We ran DFT (r2SCAN) on ordered TlMo<sub>3</sub>Te<sub>1.5</sub>S<sub>1.5</sub> [No. 174] and found that its volume per atom is 24 Å^3/atom. We ran Slack's formula on r2SCAN's elastic constants on chalcopyrite CGSe [No. 122] and found that its Slack-model lattice thermal conductivity κ<sub>L</sub> at room temperature is 3.9 W m-1 K-1. When barium copper antimonide (BaCu<sub>2</sub>Sb<sub>2</sub>) [No. 129] is calculated with DFT (r2SCAN), the volume per atom is 24 Å^3/atom. We ran hybrid DFT (HSE06) on thallium zirconium sulfide (Tl<sub>2</sub>ZrS<sub>3</sub>) [No. 11] and found that its calculated bandgap is 1.4 eV. We ran DFT (r2SCAN) on lanthanum nickel cobalt oxide (La<sub>2</sub>NiCoO<sub>6</sub>) [No. 148] and found that its volume per atom is 11 Å^3/atom. We ran DFT (r2SCAN) on sodium lithium arsenide (NaLi<sub>2</sub>As) [No. 194] and found that its enthalpy of formation is -0.6 eV per atom. We ran r2SCAN+rVV10 on CuCrO(AsO4) [C2/c] and found that its density is 4.89 g/cm3 and its cohesive energy per atom is 4.69 eV per atom. When nickel(IV) oxide [No. 58] is calculated with r2SCAN+U, the magnetization M is 0.0 μ_B/atom.